* (2×1)-reconstructed Si₀.₅Ge₀.₅(100) with each dimer atom capped by one H, reaction Si-H* + MoF6 → Si-MoF5* + HF, 1.22 nm² cell: rev-vdW-DF2//r2SCAN+rVV10 (remark: r2SCAN+rVV10 missed its lab check on barriers; a higher saddle may lie on the way; a structure isn't fully relaxed; an electron probably moves on adsorption; one random arrangement of the alloy) ΔE‡ (from the adsorbed state) 1.28 eV
* bare copper(111), bis(hexafluoroacetylacetonato)copper adsorbed on a full inhibitor layer of butanethiol (bound by BuSH → C4H9S* + ½ H2; 6.1 per nm²), less one molecule per cell,, 1.48 nm² cell: r2SCAN+rVV10 (remark: the adsorbed precursor is ionized, so this holds only at about one per cell) minimum Cu(molecule)–H(inhibitor) distance 2.71 Å, precursor Cu height relative to the top of the undisturbed layer (highest heavy atom) 2.6 Å, net molecular charge in the adsorbed state (Bader partitioning) -0.43 e
* OH-terminated a-MoO₃ (4.1 OH/nm²) as a model for molybdenum native oxide, bis(ethylcyclopentadienyl)ruthenium adsorbed on a full inhibitor layer of butylphosphonic acid (bound by BuPO3H2 + OH* → PC4H10O3* + H2O; 3.4 per nm²), 1.46 nm² cell: r2SCAN+rVV10 (remark: one patch of a glass that a learned potential made) shortest H(molecule)–H(inhibitor) distance 2.24 Å, precursor Ru height relative to the top of the undisturbed layer (highest heavy atom) 0.6 Å, net molecular charge in the adsorbed state (Bader partitioning) 0.13 e
* clean TiN(100) surface, reaction Mo(cht)(CO)3 → Mo(cht)(CO)2* + CO* (Mo(cht)(CO)3 = tricarbonyl(cycloheptatriene)molybdenum) at a full inhibitor layer of trimethoxy(propyl)silane (bound by Si(nPr)(OMe)3 → SiC5H13O2* + CH3O*; 1.7 per nm²), 1.78 nm² cell, gas at 10 Pa: transition-state theory on r2SCAN+rVV10 (remark: not checked against measurements; the product can fall back, so it assumes a further step that takes 1 s; the top may be a constrained point on the way into the layer; with estimated vibrations) log10 of net reaction events per site per second at 150 °C, disregarding competing reactions -15.5, log10 of net reaction events per site per second at 250 °C, disregarding competing reactions -15.5, log10 of net reaction events per site per second at 350 °C, disregarding competing reactions -15.4
* bare Mo(110), reaction [C8H18O3P]* + MoO2Cl2 → Cl* + [C8H18O3P]MoO2Cl* at a full inhibitor layer of octylphosphonic acid (bound by OctPO3H2 → PC8H18O3* + ½ H2; 5.9 per nm²), 1.54 nm² cell: rev-vdW-DF2//r2SCAN+rVV10 (remark: not checked against measurements; a structure isn't fully relaxed; from a constrained structure, not a true saddle; its electronic state is in doubt) transition-state level, with the zero of energy at the separated reactants 4.34 eV, ΔE‡ (from the adsorbed state) 4.86 eV
* 0.50 ML O/W(110) in the (2×1) phase (3-fold hollow sites), reaction MoCl5 → MoCl4* + Cl* at a full inhibitor layer of (dimethylamino)trimethylsilane (bound by SiMe3(NMe2) → SiC3H9* + C2H6N*; 1.2 per nm²), 1.70 nm² cell: optB88-vdW//r2SCAN+rVV10 (remark: not checked against measurements; its electronic state is in doubt) reaction energy before product desorption, relative to the separated reactants -2.21 eV
* a-Al₂O₃ with a surface OH coverage of 7.2 per nm², reaction O-H* + MoO2(acac)2 → O-MoO2(acac)* + Hacac (MoO2(acac)2 = bis(acetylacetonato)dioxomolybdenum) at a full inhibitor layer of acetylacetone (enol) (bound by Hacac + OH* → C5H7O2* + H2O; 3.6 per nm²), less one molecule per cell,, 1.11 nm² cell, gas at 10 Pa: transition-state theory on rev-vdW-DF2//r2SCAN+rVV10 (remark: not checked against measurements; crowded by its periodic images; from a constrained structure, not a true saddle; one patch of a glass that a learned potential made; the inhibitors move aside, over an unknown barrier; the slab has a lower form; the top may be a constrained point on the way into the layer; with estimated vibrations) Ea(from adsorbed state, 250 °C) in the Arrhenius rate law 1.21 eV, decadic logarithm of the rate coefficient in s⁻¹ for reaction out of the adsorbed state at 250 °C -1.6
* bare ruthenium(0001), reaction Al(iBu)3 → Al(iBu)2* + iBu* (Al(iBu)3 = triisobutylaluminium) at a full inhibitor layer of aniline (bound by aniline → C6H6N* + ½ H2; 1.9 per nm²), less one molecule per cell,, 1.57 nm² cell, gas at 10 Pa: transition-state theory on rev-vdW-DF2//r2SCAN+rVV10 (remark: not checked against measurements; from a constrained structure, not a true saddle; with estimated vibrations) log10 of the backward rate constant (s⁻¹) at 250 °C 9.2, log10 of forward reaction events per site per second at 250 °C, disregarding the reverse reaction 4.2
* amorphous Si3N4 with 4.3 NH2 and 4.3 NH per nm², bis(ethylcyclopentadienyl)ruthenium adsorbed on a full inhibitor layer of octylphosphonic acid (bound by OctPO3H2 + NH2* → PC8H18O3* + NH3; 4.3 per nm²), 1.16 nm² cell: transition-state theory on optB88-vdW//r2SCAN+rVV10 (remark: not checked against measurements; one patch of a glass that a learned potential made; the slab has a lower form; with estimated vibrations) lg(k_des/s⁻¹), molecular desorption, T = 150 °C 9.8, lg(k_des/s⁻¹), molecular desorption, T = 250 °C 11.4, lg(k_des/s⁻¹), molecular desorption, T = 350 °C 12.5
* bare cobalt(0001), H2 adsorbed on a full inhibitor layer of ethanol (bound by EtOH → C2H5O* + ½ H2; 5.4 per nm²), 1.47 nm² cell, gas at 10 Pa: transition-state theory on r2SCAN+rVV10 (remark: this method missed its lab check on layers' densities and losses; a bond of the adsorbed molecule is much longer than in the gas) base-10 logarithm of the equilibrium fractional coverage of the intact adsorbate at 250 °C, without reactions -10.0
* clean WC(0001) (W-terminated), reaction RuCp2 → C10H9Ru* + H* (by C-H scission; RuCp2 = bis(cyclopentadienyl)ruthenium), 0.88 nm² cell: r2SCAN+rVV10 (remark: this method missed its lab check on barriers; a lower, reacted state exists; the adsorbed molecule has a nearly broken bond; the saddle may be that of another motion) ΔE‡ (from the adsorbed state) 0.46 eV
* α-cristobalite SiO₂(101) slab terminated with NH₂ at 4.9 groups/nm², reaction Mo(CO)6 → Mo(CO)5* + CO, 1.63 nm² cell, gas at 10 Pa: transition-state theory on r2SCAN+rVV10 (remark: this method missed its lab check on sticking probabilities; the slab has a lower form; the surface is metastable, as it has a lower form) log10 of net reaction events per site per second at 150 °C, disregarding competing reactions -7.9, log10 of net reaction events per site per second at 250 °C, disregarding competing reactions -6.4, log10 of net reaction events per site per second at 350 °C, disregarding competing reactions -5.4, log10 of net reaction events per site per second at 450 °C, disregarding competing reactions -4.6
* Si(100)(2×1) saturated with one NH₂/H pair per dimer (all NH₂ on one side of the row), reaction MoCl5 → MoCl5* (in which the surface's Si-Si bond parts), 1.18 nm² cell, gas at 10 Pa: transition-state theory on r2SCAN+rVV10 (remark: this method missed its lab check on sticking probabilities; includes a rearrangement of the surface; other bonds change too; the adsorbed molecule has a nearly broken bond; the product can fall back, so it assumes a further step that takes 1 s; with estimated vibrations) log10 of net reaction events per site per second at 150 °C, disregarding competing reactions -7.8, log10 of net reaction events per site per second at 250 °C, disregarding competing reactions -6.4, log10 of net reaction events per site per second at 350 °C, disregarding competing reactions -5.6, log10 of net reaction events per site per second at 450 °C, disregarding competing reactions -5.0
* amorphous HfO2 with 6.7 OH per nm², reaction C8H11O2Si* + H2O → C8H12O3Si + H* at a full inhibitor layer of trimethoxy(phenyl)silane (bound by SiPh(OMe)3 + H* → SiC8H11O2* + CH4O; 2.5 per nm²), 1.19 nm² cell, gas at 10 Pa: transition-state theory on r2SCAN+rVV10 (remark: this method missed its lab check on layers' densities and losses; a higher saddle may lie on the way; one patch of a glass that a learned potential made; with estimated vibrations) log10 of the prefactor of the reaction from the adsorbed state in s⁻¹ at 250 °C 15.3, decadic logarithm of the rate coefficient in s⁻¹ for reaction out of the adsorbed state at 250 °C -0.4
* a-InGaZnO₄ with a surface OH coverage of 6.9 per nm², reaction O-H* + MoOCl4 → O-MoOCl3* + HCl, 1.16 nm² cell, gas at 10 Pa: transition-state theory on optB88-vdW//r2SCAN+rVV10 (remark: r2SCAN+rVV10 missed its lab check on sticking probabilities; a higher saddle may lie on the way; an unconfirmed saddle; from a constrained structure, not a true saddle; includes a rearrangement of the surface; one patch of a glass that a learned potential made; the adsorbed molecule has a nearly broken bond; the slab has a lower form; with estimated vibrations) Ea(from adsorbed state, 250 °C) in the Arrhenius rate law 1.56 eV, decadic logarithm of the rate coefficient in s⁻¹ for reaction out of the adsorbed state at 250 °C -1.4
* hydroxylated monoclinic ZrO2(-111), with 4.5 bridging OH per nm², carrying the product of Ru(C6H6)(chd) → Ru(C6H6)* + chd, H2 adsorbed, 1.33 nm² cell, gas at 10 Pa: transition-state theory on ωB97M-V//r2SCAN+rVV10 (remark: not checked against measurements) base-10 logarithm of the equilibrium fractional coverage of the intact adsorbate at 250 °C, without reactions -7.9